Simulation summary

When AlZn2AgTe4 (I-42m) is calculated with r²SCAN and r²SCAN+rVV10 (remark: signs depend on the cell's orientation), the electronic part of the linear electro-optic coefficient r41 is 3.51 pm/V and the electronic part of the linear electro-optic coefficient r63 is 3.50 pm/V.